Relaxed structures from a DFT study of these cases:
- a Ga dangling bond (backed by three N) with added S near the interface of SiO2 on the polar faces of GaN
- a Ga dangling bond (backed by three N) near the interface of SiO2 on the polar faces of GaN

They can include metastable forms and reference structures, such as a clean host or a free molecule. Learned potentials proposed many of the starting structures, and made any amorphous part.

A periodic cell (Ga79H5N75O73SSi33, charge +3), relaxed in r2SCAN:
266
Lattice="11.4786 0 0 -0.4415 11.4701 0 0.483 -0.349 25.1699" pbc="T T T"
N 2.317 8.898 0.425
N 8.472 7.259 0.519
N 4.614 11.168 0.601
N 9.396 4.238 0.7
N 6.266 4.943 0.736
N 3.242 5.788 0.715
N 0.13 6.532 0.711
N 5.425 8.068 0.68
N 1.911 0.516 0.845
N 1.029 3.526 0.848
N 10.728 9.617 0.825
N 7.741 10.407 0.842
N 10.335 1.239 0.899
N 7.215 1.983 0.885
N 4.127 2.778 0.948
Ga 1.891 7.117 1.247
Ga 10.269 7.79 1.243
Ga 4.087 9.401 1.203
Ga 3.74 0.938 1.337
Ga 8.033 5.49 1.262
Ga 7.213 8.605 1.318
Ga 1.047 10.144 1.307
Ga 6.781 0.169 1.373
Ga 8.998 2.486 1.421
Ga 2.78 4.053 1.43
Ga 11.137 4.795 1.353
Ga 5.015 6.265 1.366
Ga 0.582 1.761 1.485
Ga 5.899 3.247 1.507
Ga 9.473 10.944 1.485
N 1.923 7.107 3.24
N 10.275 7.837 3.243
N 4.117 9.376 3.215
N 6.778 0.182 3.339
N 3.708 0.954 3.325
N 11.171 4.784 3.321
N 8.082 5.556 3.257
N 5.013 6.317 3.312
N 7.213 8.595 3.278
N 1.049 10.13 3.277
N 0.61 1.741 3.412
N 8.977 2.498 3.38
N 5.898 3.255 3.427
N 2.795 4.041 3.368
N 9.442 10.906 3.415
Ga 3.243 5.836 3.943
Ga 0.149 6.584 3.893
Ga 8.533 7.32 3.932
Ga 5.442 8.109 3.923
Ga 2.378 8.871 3.921
Ga 10.77 9.6 3.938
Ga 4.573 11.136 3.95
Ga 1.942 0.439 3.95
Ga 10.316 1.232 4.012
Ga 7.22 1.959 4.002
Ga 4.117 2.74 3.993
Ga 1.029 3.533 3.991
Ga 9.399 4.297 3.958
Ga 6.343 5.057 3.982
Ga 7.662 10.372 3.964
N 1.931 0.454 5.909
N 7.209 1.981 5.942
N 4.12 2.766 5.946
N 1.034 3.53 5.931
N 9.395 4.308 5.914
N 6.336 5.072 5.936
N 3.259 5.841 5.896
N 0.16 6.593 5.871
N 8.534 7.34 5.899
N 5.459 8.112 5.903
N 2.385 8.887 5.89
N 10.778 9.63 5.898
N 7.664 10.384 5.923
N 4.578 11.153 5.919
N 10.318 1.235 5.961
Ga 3.69 0.968 6.539
Ga 8.97 2.516 6.547
Ga 2.794 4.071 6.543
Ga 11.171 4.805 6.512
Ga 1.931 7.107 6.518
Ga 10.297 7.86 6.524
Ga 1.055 10.151 6.548
Ga 9.436 10.899 6.535
Ga 6.788 0.196 6.565
Ga 0.622 1.738 6.557
Ga 5.9 3.285 6.562
Ga 8.085 5.58 6.604
Ga 5.012 6.34 6.586
Ga 7.219 8.611 6.579
Ga 4.145 9.376 6.57
N 11.168 4.787 8.45
N 6.806 0.205 8.52
N 3.696 0.987 8.492
N 0.646 1.738 8.529
N 8.964 2.508 8.481
N 5.904 3.299 8.513
N 2.781 4.1 8.485
N 1.947 7.117 8.467
N 10.299 7.879 8.474
N 4.168 9.378 8.549
N 1.076 10.168 8.525
N 9.457 10.9 8.483
N 8.082 5.581 8.577
N 5.019 6.335 8.563
N 7.239 8.613 8.55
Ga 0.161 6.582 9.008
Ga 10.308 1.238 9.053
Ga 4.108 2.809 9.062
Ga 1.035 3.559 9.117
Ga 9.417 4.271 9.144
Ga 2.384 8.876 9.139
Ga 10.786 9.642 9.141
Ga 4.59 11.202 9.114
Ga 1.974 0.465 9.174
Ga 7.21 2.003 9.159
Ga 3.246 5.851 9.206
Ga 8.573 7.356 9.227
Ga 5.501 8.091 9.226
Ga 7.706 10.403 9.178
Ga 6.316 5.053 9.262
N 4.048 2.867 10.944
N 0.165 6.569 10.883
N 10.318 1.259 10.965
N 7.177 2.008 11.113
N 0.994 3.551 11.1
N 9.41 4.234 11.076
N 2.415 8.906 11.131
N 10.846 9.649 11.102
N 7.766 10.425 11.119
N 4.568 11.238 11.068
N 3.217 5.886 11.176
N 8.609 7.36 11.221
N 5.517 8.112 11.248
N 2.004 0.498 11.317
N 6.277 5.044 11.281
Ga 0.569 1.746 11.489
Ga 4.204 9.444 11.514
Ga 11.148 4.862 11.63
Ga 6.828 0.213 11.743
Ga 3.832 1.146 11.748
Ga 5.783 3.199 11.745
Ga 1.836 7.116 11.694
Ga 10.439 7.847 11.693
Ga 9.54 10.961 11.711
Ga 8.966 2.463 11.755
Ga 2.766 4.074 11.802
Ga 8.105 5.53 11.785
Ga 1.087 10.152 11.828
Ga 7.309 8.675 11.911
Ga 4.956 6.343 12.004
O 4.916 2.035 13.174
O 10.721 -0.085 13.345
H 2.712 3.943 13.316
O 11.069 5.577 13.345
O 8.899 1.825 13.447
O 6.03 11.081 13.386
O 8.414 5.24 13.518
S 0.521 7.711 13.595
O 7.402 8.872 13.712
O 1.276 9.38 13.669
O 4.784 6.309 13.818
Si 9.703 0.733 14.345
Si 9.783 5.354 14.347
Si 6.921 10.24 14.451
Si 4.941 2.369 14.799
O 6.084 3.529 14.89
O 3.136 7.967 14.932
O 3.339 10.579 14.881
O 8.207 11.115 14.938
Si 2.321 9.337 15.04
O 9.992 4.002 15.163
Si 3.918 6.543 15.166
O 3.476 2.851 15.271
O 2.755 5.394 15.295
O 9.733 6.644 15.331
O 10.572 1.467 15.497
O 5.344 1.076 15.665
O 0.933 3.359 15.728
O 5.855 10.047 15.672
Si 2.44 3.921 15.927
Si 4.563 10.989 15.935
Si 10.863 2.972 16.04
O 7.416 5.68 16.012
Si 6.803 4.172 16.209
O 1.412 9.45 16.319
Si 8.563 6.779 16.443
O 4.757 6.649 16.57
O 8.166 8.351 16.612
O 7.878 3.119 16.776
O 10.396 9.796 16.852
O 5.618 4.318 17.309
O 4.013 10.752 17.43
O 2.651 4.021 17.497
Si 0.368 9.53 17.546
Si 8.915 9.517 17.476
O 10.341 3.074 17.584
O 7.953 10.8 17.68
Si 5.264 5.795 17.894
O 9.12 6.331 17.893
Si 8.789 3.017 18.126
O 0.442 8.124 18.349
O 0.81 10.759 18.514
O 6.605 6.288 18.703
O 8.48 1.643 18.897
Si 2.699 4.786 18.905
Si 4.717 -0.219 18.961
Si 7.868 0.156 18.991
O 4.053 5.686 18.953
O 9.287 9.064 18.994
O 6.271 0.173 19.067
O 8.358 4.22 19.135
O 1.417 5.746 19.108
Si 8.14 5.83 19.089
O 3.864 1.138 19.217
Si 0.954 7.214 19.592
O 2.735 3.585 19.963
O 3.866 10.046 19.984
Si 1.053 -0.224 20.06
O 2.252 7.925 20.247
O 1.555 1.289 20.342
Si 3.004 2.034 20.266
Si 9.314 9.992 20.333
O 7.968 10.88 20.335
O 10.531 11.056 20.419
O 8.599 6.493 20.486
O 11.229 7.023 20.677
Si 2.756 9.307 20.914
O 1.479 10.294 21.037
Si 9.762 7.277 21.296
O 9.455 8.86 21.462
O 3.891 2.142 21.622
O 5.444 0.1 22.303
O 3.216 8.954 22.447
Si 4.811 1.506 22.751
O 9.681 6.742 22.856
O 5.717 8.999 23.396
O 6.011 2.319 23.504
O 4.933 4.495 23.498
O 11.102 4.583 23.54
O 1.109 7.682 23.518
O 9.768 2.244 23.642
O 8.393 4.447 23.621
O 2.336 5.071 23.568
O 1.147 1.245 23.738
O 6.989 6.585 23.661
O 7.805 -0.203 23.811
O 4.306 6.928 23.78
Si 2.275 8.739 23.764
O 8.312 8.669 23.831
Ga 5.622 10.734 23.78
O 9.936 10.679 23.819
O 3.74 1.011 23.925
Ga 6.639 4.099 23.943
Ga 0.762 5.929 23.901
Si 8.546 7.086 23.943
O 1.63 10.236 23.878
Si 9.813 3.791 24.038
Ga 10.879 0.924 24.079
Si 3.782 5.416 24.088
Si 5.753 7.597 24.074
Si 8.467 10.205 24.233
Si 2.324 0.311 24.251
H 7.693 1.596 25.028
H 1.518 3.131 24.992
H 11.156 9.389 24.977
H 4.683 2.455 25.102

A periodic cell (Ga79H5N75O73SSi33, charge +2, net moment 1 μB), relaxed in HSE06:
266
Lattice="11.4786 0 0 -0.4415 11.4701 0 0.483 -0.349 25.1699" pbc="T T T"
N 8.454 7.233 0.525
N 2.298 8.873 0.455
N 4.588 11.138 0.616
N 9.375 4.214 0.719
N 3.216 5.761 0.733
N 0.113 6.508 0.736
N 5.406 8.037 0.704
N 6.241 4.909 0.759
N 10.706 9.591 0.841
N 1.886 0.487 0.862
N 10.307 1.217 0.922
N 7.189 1.954 0.909
N 1.004 3.5 0.865
N 7.716 10.374 0.86
N 4.101 2.752 0.976
Ga 4.067 9.375 1.219
Ga 3.717 0.911 1.347
Ga 8.005 5.461 1.266
Ga 1.875 7.089 1.27
Ga 10.248 7.764 1.258
Ga 7.191 8.572 1.329
Ga 1.025 10.117 1.32
Ga 6.753 0.14 1.379
Ga 8.969 2.461 1.435
Ga 2.756 4.025 1.444
Ga 11.116 4.769 1.369
Ga 4.99 6.229 1.376
Ga 0.559 1.733 1.497
Ga 5.871 3.214 1.526
Ga 9.45 10.917 1.493
N 4.08 9.347 3.23
N 6.741 0.152 3.348
N 3.673 0.923 3.337
N 11.139 4.758 3.337
N 8.049 5.529 3.269
N 4.973 6.287 3.325
N 1.888 7.076 3.264
N 10.243 7.807 3.26
N 7.178 8.565 3.29
N 1.015 10.099 3.292
N 0.577 1.713 3.425
N 8.941 2.472 3.395
N 5.858 3.224 3.445
N 2.758 4.012 3.385
N 9.41 10.876 3.425
Ga 1.906 0.411 3.947
Ga 3.204 5.805 3.949
Ga 0.112 6.556 3.901
Ga 8.497 7.293 3.931
Ga 5.4 8.08 3.914
Ga 2.34 8.843 3.927
Ga 10.734 9.572 3.938
Ga 4.534 11.11 3.949
Ga 10.28 1.206 4.003
Ga 7.179 1.931 3.997
Ga 4.076 2.711 3.993
Ga 0.991 3.507 3.994
Ga 9.365 4.273 3.954
Ga 6.303 5.029 3.971
Ga 7.623 10.348 3.951
N 1.891 0.416 5.911
N 7.162 1.949 5.943
N 0.989 3.498 5.94
N 9.364 4.279 5.921
N 6.289 5.036 5.932
N 3.212 5.801 5.914
N 0.116 6.557 5.9
N 8.495 7.312 5.915
N 5.407 8.079 5.902
N 2.34 8.849 5.907
N 10.737 9.591 5.911
N 7.618 10.359 5.916
N 4.532 11.118 5.928
N 10.277 1.202 5.96
N 4.071 2.727 5.957
Ga 6.742 0.164 6.546
Ga 3.645 0.928 6.536
Ga 0.585 1.699 6.533
Ga 8.926 2.483 6.51
Ga 5.851 3.248 6.541
Ga 2.748 4.026 6.539
Ga 11.138 4.765 6.518
Ga 1.89 7.067 6.515
Ga 10.26 7.825 6.523
Ga 7.167 8.588 6.536
Ga 1.016 10.119 6.536
Ga 9.393 10.864 6.501
Ga 8.039 5.537 6.563
Ga 4.971 6.302 6.562
Ga 4.099 9.343 6.56
N 8.908 2.488 8.449
N 6.75 0.175 8.516
N 3.641 0.94 8.503
N 0.6 1.69 8.505
N 5.844 3.262 8.506
N 2.723 4.044 8.496
N 11.136 4.75 8.495
N 8.02 5.535 8.547
N 1.895 7.07 8.487
N 10.251 7.844 8.527
N 7.163 8.602 8.513
N 1.028 10.136 8.528
N 9.404 10.868 8.461
N 4.972 6.299 8.553
N 4.104 9.344 8.563
Ga 10.257 1.22 8.981
Ga 4.055 2.76 9.046
Ga 0.127 6.543 9.005
Ga 7.159 1.977 9.116
Ga 0.988 3.471 9.13
Ga 9.356 4.242 9.089
Ga 8.454 7.321 9.115
Ga 2.317 8.838 9.127
Ga 10.744 9.65 9.098
Ga 7.653 10.381 9.134
Ga 4.538 11.167 9.104
Ga 1.912 0.435 9.197
Ga 6.258 5.012 9.224
Ga 3.207 5.793 9.172
Ga 5.439 8.059 9.189
N 10.229 1.245 10.865
N 4.001 2.805 10.94
N 9.358 4.231 11.049
N 0.103 6.561 10.97
N 7.13 1.986 11.08
N 3.19 5.802 11.146
N 8.461 7.331 11.119
N 2.337 8.824 11.127
N 10.798 9.629 11.145
N 7.727 10.405 11.089
N 4.521 11.179 11.095
N 0.921 3.438 11.155
N 5.455 8.08 11.225
N 1.943 0.443 11.287
N 6.238 4.998 11.277
Ga 10.246 7.848 11.328
Ga 11.109 4.78 11.503
Ga 4.116 9.379 11.461
Ga 9.504 10.983 11.631
Ga 6.784 0.19 11.689
Ga 3.76 1.089 11.722
Ga 0.436 1.592 11.661
Ga 8.918 2.436 11.668
Ga 5.733 3.15 11.717
Ga 8.053 5.506 11.712
Ga 1.851 7.04 11.665
Ga 2.715 3.994 11.784
Ga 7.23 8.676 11.864
Ga 1.075 10.109 11.928
Ga 4.924 6.302 11.958
O 10.972 0.317 13.136
O 4.893 2.063 13.184
H 2.659 3.927 13.314
O 6.644 -0.166 13.424
O 9.025 2.026 13.436
O 8.59 5.433 13.429
O 11.229 5.634 13.465
O 7.4 8.942 13.652
O 1.413 9.662 13.663
O 4.811 6.342 13.789
S 0.929 6.689 13.908
Si 9.863 0.907 14.239
Si 9.779 5.448 14.44
Si 7.077 10.358 14.381
O 8.506 11.117 14.695
Si 4.986 2.386 14.798
O 3.012 7.919 14.794
O 6.133 3.556 14.889
Si 2.357 9.422 14.945
O 3.579 10.483 14.936
Si 3.949 6.61 15.122
O 10.049 4.089 15.182
O 3.53 2.883 15.304
O 2.824 5.416 15.304
O 9.816 6.747 15.376
O 10.655 1.567 15.484
O 5.384 1.122 15.697
O 0.977 3.463 15.75
O 6.122 10.214 15.693
Si 2.511 3.948 15.958
O 7.521 5.731 15.954
Si 4.735 11.008 15.972
Si 10.92 3.051 16.07
Si 6.844 4.24 16.188
O 1.546 9.48 16.313
O 4.787 6.771 16.521
Si 8.612 6.862 16.475
O 8.252 8.43 16.649
O 7.913 3.205 16.792
O 10.52 9.811 16.854
O 5.649 4.446 17.255
O 2.698 4.08 17.518
Si 0.502 9.537 17.531
Si 9.047 9.584 17.5
O 4.211 10.751 17.47
O 10.37 3.157 17.594
O 8.124 10.897 17.69
Si 5.294 5.914 17.851
O 9.162 6.366 17.9
Si 8.817 3.096 18.145
O 0.54 8.117 18.321
O 0.922 10.758 18.515
O 6.649 6.389 18.642
O 8.531 1.723 18.908
Si 2.781 4.829 18.934
O 4.097 5.787 18.911
Si 4.857 -0.243 19.016
Si 7.996 0.207 19.017
O 9.403 9.125 19.011
O 6.409 0.154 19.126
O 8.367 4.294 19.146
Si 8.16 5.903 19.094
O 1.484 5.754 19.177
O 4.007 1.114 19.27
Si 1 7.237 19.611
O 2.922 3.609 19.95
Si 1.19 -0.179 20.049
O 3.988 9.994 19.993
O 1.665 1.35 20.272
Si 3.142 2.051 20.285
O 2.272 7.974 20.269
Si 9.449 10.042 20.359
O 8.128 10.96 20.351
O 10.678 11.083 20.434
O 8.603 6.584 20.473
O 11.238 7.041 20.65
Si 2.849 9.325 20.949
O 1.64 10.391 21.039
Si 9.789 7.311 21.312
O 9.544 8.902 21.477
O 3.964 2.168 21.661
O 5.356 0.047 22.347
O 3.237 8.921 22.475
Si 4.837 1.481 22.814
O 9.655 6.738 22.841
O 5.733 8.969 23.423
O 4.925 4.501 23.516
O 1.121 7.661 23.537
O 9.779 2.248 23.642
O 6.037 2.26 23.58
O 11.066 4.603 23.565
O 2.332 5.059 23.578
O 8.364 4.433 23.659
O 6.974 6.579 23.674
O 7.789 -0.235 23.835
O 1.122 1.198 23.755
O 4.273 6.932 23.826
O 8.33 8.649 23.833
Si 2.292 8.709 23.795
Ga 5.607 10.707 23.785
Ga 0.768 5.909 23.94
O 1.662 10.214 23.888
O 9.911 10.667 23.851
O 3.703 1.046 23.961
Ga 6.603 4.021 23.967
Si 8.527 7.063 23.952
Ga 10.854 0.909 24.109
Si 9.792 3.787 24.061
Si 3.779 5.403 24.102
Si 5.736 7.572 24.101
Si 2.317 0.293 24.27
Si 8.447 10.179 24.258
H 1.498 3.102 25.013
H 11.133 9.362 24.995
H 7.644 1.572 25.054
H 4.661 2.426 25.131

A periodic cell (Ga79H5N75O73SSi33, charge +1), relaxed in HSE06:
266
Lattice="11.4786 0 0 -0.4415 11.4701 0 0.483 -0.349 25.1699" pbc="T T T"
N 2.322 8.9 0.447
N 8.476 7.261 0.526
N 4.617 11.169 0.614
N 9.401 4.239 0.712
N 6.266 4.936 0.749
N 3.244 5.788 0.728
N 0.136 6.532 0.734
N 5.431 8.068 0.701
N 10.733 9.621 0.836
N 1.915 0.515 0.859
N 10.336 1.242 0.915
N 7.218 1.981 0.903
N 1.033 3.526 0.861
N 7.743 10.406 0.856
N 4.134 2.778 0.971
Ga 4.094 9.405 1.22
Ga 8.031 5.486 1.266
Ga 1.901 7.116 1.266
Ga 10.275 7.793 1.257
Ga 7.217 8.603 1.332
Ga 1.053 10.144 1.321
Ga 6.782 0.17 1.385
Ga 3.746 0.94 1.352
Ga 8.999 2.487 1.435
Ga 2.787 4.052 1.441
Ga 11.142 4.793 1.37
Ga 5.02 6.258 1.374
Ga 0.586 1.76 1.496
Ga 5.903 3.244 1.527
Ga 9.477 10.945 1.495
N 4.119 9.378 3.227
N 6.78 0.184 3.349
N 3.709 0.955 3.337
N 11.171 4.785 3.332
N 8.083 5.558 3.26
N 5.013 6.318 3.32
N 1.924 7.109 3.252
N 10.276 7.839 3.251
N 7.214 8.597 3.286
N 1.05 10.132 3.287
N 0.611 1.742 3.42
N 8.978 2.501 3.39
N 5.899 3.256 3.443
N 2.795 4.043 3.378
N 9.443 10.909 3.421
Ga 3.243 5.839 3.944
Ga 0.148 6.588 3.895
Ga 8.531 7.322 3.932
Ga 5.441 8.111 3.922
Ga 2.378 8.875 3.924
Ga 10.768 9.605 3.939
Ga 1.941 0.444 3.951
Ga 10.315 1.236 4.012
Ga 7.22 1.963 4.005
Ga 4.117 2.746 3.994
Ga 1.028 3.537 3.993
Ga 9.396 4.302 3.959
Ga 6.343 5.062 3.981
Ga 7.661 10.376 3.964
Ga 4.574 11.141 3.952
N 1.932 0.455 5.913
N 7.212 1.982 5.946
N 4.122 2.767 5.949
N 1.035 3.531 5.933
N 9.396 4.309 5.916
N 6.339 5.073 5.938
N 3.261 5.842 5.898
N 0.161 6.593 5.874
N 8.536 7.341 5.9
N 5.461 8.113 5.905
N 2.387 8.887 5.895
N 10.778 9.629 5.899
N 7.666 10.385 5.924
N 4.581 11.153 5.924
N 10.32 1.236 5.963
Ga 3.695 0.968 6.525
Ga 0.624 1.738 6.545
Ga 8.975 2.516 6.536
Ga 2.797 4.07 6.53
Ga 11.173 4.804 6.501
Ga 1.933 7.103 6.508
Ga 10.3 7.858 6.515
Ga 1.057 10.149 6.533
Ga 9.44 10.897 6.523
Ga 6.794 0.196 6.555
Ga 5.904 3.285 6.551
Ga 8.089 5.579 6.594
Ga 5.016 6.338 6.573
Ga 7.225 8.61 6.566
Ga 4.15 9.375 6.56
N 11.166 4.79 8.443
N 6.808 0.208 8.513
N 3.698 0.989 8.484
N 0.646 1.74 8.527
N 8.967 2.51 8.475
N 5.906 3.301 8.508
N 2.784 4.102 8.476
N 1.945 7.115 8.462
N 10.298 7.879 8.471
N 7.24 8.616 8.543
N 1.074 10.169 8.516
N 9.456 10.902 8.475
N 8.082 5.583 8.572
N 5.02 6.336 8.555
N 4.168 9.38 8.55
Ga 10.303 1.239 9.032
Ga 4.108 2.814 9.039
Ga 0.156 6.584 8.992
Ga 1.975 0.466 9.141
Ga 7.212 2.008 9.136
Ga 1.035 3.569 9.092
Ga 9.414 4.275 9.127
Ga 2.378 8.877 9.11
Ga 10.781 9.644 9.117
Ga 4.593 11.208 9.092
Ga 6.317 5.059 9.242
Ga 3.247 5.854 9.184
Ga 8.568 7.359 9.21
Ga 5.505 8.089 9.202
Ga 7.704 10.406 9.157
N 10.325 1.256 10.949
N 4.052 2.864 10.925
N 0.165 6.568 10.874
N 7.179 2.01 11.097
N 0.996 3.557 11.08
N 9.406 4.236 11.063
N 2.411 8.906 11.11
N 10.846 9.648 11.088
N 7.766 10.43 11.102
N 4.569 11.236 11.055
N 3.22 5.888 11.162
N 8.606 7.363 11.214
N 5.517 8.113 11.233
N 2.008 0.499 11.3
N 6.277 5.048 11.272
Ga 0.579 1.752 11.432
Ga 4.2 9.437 11.453
Ga 11.144 4.858 11.61
Ga 6.832 0.212 11.711
Ga 3.834 1.146 11.717
Ga 8.974 2.46 11.723
Ga 5.788 3.2 11.705
Ga 1.836 7.113 11.657
Ga 10.438 7.845 11.657
Ga 9.544 10.963 11.686
Ga 2.767 4.074 11.771
Ga 8.111 5.526 11.767
Ga 1.089 10.153 11.784
Ga 7.312 8.683 11.889
Ga 4.958 6.343 11.981
O 4.893 2.054 13.165
O 10.7 -0.108 13.336
H 2.714 3.939 13.291
O 11.055 5.565 13.326
O 8.931 1.851 13.428
O 6.045 11.153 13.381
O 8.406 5.256 13.512
S 0.552 7.74 13.571
O 7.392 8.918 13.69
O 1.294 9.36 13.663
O 4.765 6.327 13.806
Si 9.706 0.741 14.317
Si 9.779 5.353 14.323
Si 6.919 10.286 14.422
Si 4.921 2.37 14.782
O 6.067 3.523 14.903
O 3.33 10.57 14.901
O 8.2 11.15 14.939
O 3.135 7.963 14.971
Si 2.317 9.327 15.047
O 9.986 4.014 15.166
Si 3.918 6.539 15.16
O 3.462 2.856 15.268
O 2.756 5.394 15.295
O 9.727 6.632 15.328
O 10.585 1.473 15.469
O 5.859 10.074 15.649
O 5.308 1.083 15.662
O 0.925 3.369 15.73
Si 2.432 3.926 15.921
Si 4.561 10.992 15.933
Si 10.855 2.973 16.022
O 7.41 5.667 16.022
Si 6.795 4.161 16.211
O 1.402 9.445 16.32
Si 8.565 6.759 16.44
O 4.763 6.626 16.566
O 8.176 8.329 16.632
O 7.871 3.112 16.777
O 10.402 9.775 16.861
O 5.622 4.304 17.322
O 4.041 10.749 17.437
O 2.639 4.026 17.491
Si 8.925 9.498 17.484
O 10.333 3.055 17.57
Si 0.372 9.511 17.554
O 7.964 10.78 17.69
Si 5.263 5.781 17.893
O 9.116 6.303 17.889
Si 8.787 3.004 18.118
O 0.457 8.102 18.349
O 0.809 10.742 18.518
O 6.603 6.269 18.706
O 8.476 1.63 18.885
Si 2.703 4.764 18.908
O 4.051 5.673 18.948
Si 4.737 -0.254 18.979
Si 7.883 0.138 18.997
O 9.308 9.063 19
O 6.292 0.13 19.088
O 8.361 4.202 19.133
O 1.42 5.72 19.128
Si 8.139 5.811 19.087
O 3.895 1.102 19.247
Si 0.955 7.192 19.601
O 2.758 3.552 19.946
O 3.878 9.992 19.969
Si 1.082 -0.24 20.069
O 2.253 7.899 20.247
Si 3.049 2.013 20.296
Si 9.341 9.986 20.341
O 8.004 10.883 20.338
O 1.595 1.265 20.355
O 10.561 11.042 20.431
O 8.6 6.483 20.473
O 11.219 7.007 20.67
Si 2.774 9.272 20.925
O 1.505 10.267 21.025
Si 9.755 7.261 21.301
O 9.465 8.846 21.456
O 3.94 2.159 21.632
O 5.357 0.062 22.341
O 3.218 8.903 22.443
Si 4.838 1.504 22.788
O 9.651 6.733 22.849
O 5.734 9 23.422
O 6.048 2.287 23.534
O 4.94 4.526 23.51
O 9.805 2.268 23.636
O 11.088 4.622 23.558
O 2.35 5.096 23.576
O 1.115 7.696 23.555
O 8.38 4.438 23.652
O 6.988 6.605 23.675
O 7.811 -0.21 23.823
O 1.145 1.219 23.75
O 4.293 6.959 23.825
Si 2.304 8.73 23.79
O 8.341 8.675 23.838
Ga 5.627 10.742 23.781
O 9.932 10.688 23.839
Ga 0.78 5.936 23.94
O 1.707 10.247 23.875
O 3.722 1.09 23.957
Ga 6.618 4.039 23.957
Si 8.539 7.09 23.959
Ga 10.879 0.929 24.106
Si 9.812 3.807 24.056
Si 3.799 5.431 24.101
Si 5.753 7.603 24.101
Si 2.345 0.323 24.27
Si 8.468 10.206 24.256
H 7.677 1.598 25.048
H 1.525 3.128 25.008
H 11.16 9.39 24.991
H 4.69 2.446 25.126
